Calculated properties

HfRu2TiO8 (Cmm2) / DFT-r2SCAN / incompressibility 259 GPa